formula	space group	theory	mixing enthalpy with respect to P-4m2 In2PAs and P-4m2 Al2PAs [meV per atom]
Al3InP2As2	#42	GFN1-xTB (tight binding)	-173.3